{"compound": "ZrTiN2", "space_group": "R-3m", "system": "dilute La solute", "method": "DFT-r2SCAN", "heat of solution of La on Zr's site [eV]": -0.24, "heat of solution of La on Zr's site at saturation [eV]": 1.86, "change of volume by one atom of La on Zr's site [Å³]": 9.7}